Computed values

SrPdZnGa [R3m]
functional: HSE06
density of states within about 0.2 eV of the Fermi energy: 0.414 states/eV per atom
average band velocity magnitude at EF: 5.912 10⁵ m/s

Ti3S4Te2 [P-3m1, trigonal]
functional: HSE06
density of states within about 0.2 eV of the Fermi energy: 0.255 states/eV per atom

B1 CdO, +0.8% isotropic strain within the (001) plane
functional: PBEsol
density of states within about 0.2 eV of the Fermi energy: 0.226 states/eV per atom
average band velocity magnitude at EF: 2.244 10⁵ m/s
elastic strain energy: 0.964 meV per atom
half-trace of the in-plane stress tensor (compression negative): 1.603 GPa

PdFeOTe [P4/nmm, tetragonal], under 4.5 GPa pressure
functional: PBEsol
density of states within about 0.2 eV of the Fermi energy: 0.785 states/eV per atom
spin polarization ratio near the Fermi energy: -39.87 %
largest atomic spin magnetic moment: 2.629 μ_B

IrRu3 [P6_3/mmc, hexagonal]
functional: r²SCAN+rVV10
density of states within about 0.2 eV of the Fermi energy: 0.830 states/eV per atom

Ir2InGa [P4/mmm]
functional: AM05
density of states within about 0.2 eV of the Fermi energy: 0.310 states/eV per atom
average band velocity magnitude at EF: 7.892 10⁵ m/s

HfZrSnTe6 [P312, trigonal]
functional: r²SCAN+D3(BJ)
density of states within about 0.2 eV of the Fermi energy: 0.478 states/eV per atom

Sc2Ru3Al [Cmmm]
functional: PBEsol
density of states within about 0.2 eV of the Fermi energy: 0.872 states/eV per atom
Hill-averaged shear modulus GH: 68.51 GPa
VRH Young's modulus: 181.5 GPa
free-carrier plasma energy averaged over all directions: 5.585 eV
directionally averaged resistivity–mean free path product: 8.074 10⁻¹⁶ Ω m²
Poisson's ratio from the Hill-averaged bulk and shear moduli: 0.325

Rh2CuAl3 [P4/mmm, tetragonal]
functional: HSE06
density of states within about 0.2 eV of the Fermi energy: 0.171 states/eV per atom

VMo5Al2 [P-4m2, tetragonal]
functional: rev-vdW-DF2
density of states within about 0.2 eV of the Fermi energy: 0.348 states/eV per atom

Heusler FeCo2Ge [Fm-3m, cubic], +1.2% uniaxial deformation along [110]
functional: LAK
density of states within about 0.2 eV of the Fermi energy: 0.147 states/eV per atom
spin polarization ratio near the Fermi energy: 99.33 %
largest atomic spin magnetic moment: 3.134 μ_B

WIr2Si2 [P-3m1, trigonal]
functional: PBEsol
density of states within about 0.2 eV of the Fermi energy: 0.717 states/eV per atom
Hill-averaged shear modulus GH: 66.00 GPa
VRH Young's modulus: 181.5 GPa
elastic stiffness constant C11: 372.6 GPa
elastic stiffness constant C12: 189.7 GPa
elastic stiffness constant C13: 191.0 GPa

ZrGe [Fm-3m, cubic]
functional: r2SCAN
density of states within about 0.2 eV of the Fermi energy: 0.217 states/eV per atom
average band velocity magnitude at EF: 5.085 10⁵ m/s
free-carrier plasma energy averaged over all directions: 2.658 eV
directionally averaged resistivity–mean free path product: 38.94 10⁻¹⁶ Ω m²

Y2InGa [Amm2]
functional: optB88-vdW
density of states within about 0.2 eV of the Fermi energy: 0.863 states/eV per atom

LaTi2Ni [P4/mmm, tetragonal], with the lattice vectors of LaSc2Ni
functional: HSE06
density of states within about 0.2 eV of the Fermi energy: 1.292 states/eV per atom
average band velocity magnitude at EF: 2.688 10⁵ m/s

hcp Cd [P63/mmc], -0.75% uniaxial strain along [11-20]
functional: r2SCAN
density of states within about 0.2 eV of the Fermi energy: 0.257 states/eV per atom
free-carrier plasma energy averaged over all directions: 7.839 eV

FePdPt2 [P4/mmm, tetragonal]
functional: N12
density of states within about 0.2 eV of the Fermi energy: 1.155 states/eV per atom
largest atomic spin magnetic moment: 3.033 μ_B

HfTiSi [P4/nmm, tetragonal], +0.8% uniaxial deformation along [110]
functional: TM
density of states within about 0.2 eV of the Fermi energy: 0.819 states/eV per atom
elastic strain energy: 0.701 meV per atom
uniaxial stress (tension positive): 1.962 GPa

AgAuSn [F-43m, cubic]
functional: HSE06
density of states within about 0.2 eV of the Fermi energy: 0.327 states/eV per atom
average band velocity magnitude at EF: 12.77 10⁵ m/s

InSn [P4/mmm], +2% uniaxial strain along [100]
functional: r2SCAN
density of states within about 0.2 eV of the Fermi energy: 0.494 states/eV per atom
average band velocity magnitude at EF: 11.84 10⁵ m/s

Sn2MoS3Te3 [P3m1]
functional: rVV10
density of states within about 0.2 eV of the Fermi energy: 0.568 states/eV per atom
Hill-averaged shear modulus GH: 12.54 GPa
VRH Young's modulus: 33.66 GPa
elastic stiffness constant C11: 70.94 GPa
elastic stiffness constant C12: 36.19 GPa
elastic stiffness constant C13: 19.76 GPa

Y3IrAg2 [P-3m1, trigonal]
functional: HSE06
density of states within about 0.2 eV of the Fermi energy: 0.603 states/eV per atom
Hill-averaged shear modulus GH: 34.39 GPa
VRH Young's modulus: 91.29 GPa
elastic stiffness constant C11: 134.8 GPa
elastic stiffness constant C12: 72.32 GPa
elastic stiffness constant C13: 60.80 GPa

alpha-TiAu
functional: LDA
density of states within about 0.2 eV of the Fermi energy: 0.506 states/eV per atom
average band velocity magnitude at EF: 4.200 10⁵ m/s

CoCu5 [P4/mmm, tetragonal]
functional: HSE06
density of states within about 0.2 eV of the Fermi energy: 0.315 states/eV per atom
spin polarization ratio near the Fermi energy: -23.84 %
largest atomic spin magnetic moment: 2.313 μ_B